crystal, functional, result
tetragonal BaWO4(101) grown on tetragonal KAgO(110), r2SCAN+rVV10, work of separation 0.657 J m-2; shortest distance across the interface 2.66 Å; interface dipole -0.256 eV
cubic TiN(100) grown on hexagonal V2AlC(0001), r2SCAN+rVV10, work of separation 3.08 J m-2; shortest distance across the interface 2.08 Å; contact potential difference V_CPD -2.07 eV